First-principles data

- Ga3 Se2 Te1 (space group Cm, #8): PBE+D3(BJ) conduction-band effective mass 0.10 m0
- Li1 O2 V1 (space group R3m, #160): r2SCAN+rVV10 (remark: doubtful: it includes the strain energy of another functional's geometry) ΔEf -2.45 eV per atom
- TiMoCo4 (space group F-43m): DFT (PBEsol) cell parameter a 6.550 Å, calculated density 8.973 g/cm3, ⟨dNN⟩ 2.443 Å, smallest first-neighbour distance of cobalt 2.307 Å, distance from cobalt to the furthest atom in its first coordination sphere 2.324 Å
- Na2 O4 Sn1 Sr1 (space group P6̄m2, #187), -1.6% [0001] uniaxial strain: PET-MAD-S 1.6+D3(BJ) (machine-learned potential) ΔE vs. the undeformed cell 2.163 meV/atom, σ_uniaxial (tensile > 0) -2.933 GPa